Calculated properties

Within MS2, hexagonal AuTi$_3$N in P6$_3$/mmc is found to have a mean density of states in a window of roughly ±0.2 eV centred on E$_F$ of 0.791 states/eV per atom.

rhombohedral MoCoF$_6$ in R$\bar{3}$ was studied in MVS (remark: not the ground state), where its mean density of states in a window of roughly ±0.2 eV centred on E$_F$ equals 1.078 states/eV per atom, its spin polarization near the Fermi level equals -36.82 % and its maximum local spin moment equals 2.820 Bohr magnetons.

Within LDA (VWN), tetragonal Ir$_2$ZrCa in P4/mmm (remark: doubtful) is found to have a mean density of states in a window of roughly ±0.2 eV centred on E$_F$ of 0.397 states/eV per atom and an average v$_F$ of 5.048 10⁵ m/s.

trigonal NbZnF$_6$ in P312 was studied in DFT (LDA) (remark: doubtful: a missing or small moment may come from starting with too little spin, or none), where its mean density of states in a window of roughly ±0.2 eV centred on E$_F$ equals 1.312 states/eV per atom.